Calculated properties

compound, system, theory, remark, segregation energy from a substitutional site in bulk Ir (negative if bound) [eV]
P at the Σ5 (001) twist grain boundary in fcc Ir, "substituting on the most open Ir site, one solute atom per 0.74 nm²", DFT (r2SCAN), this method missed its lab check, -0.79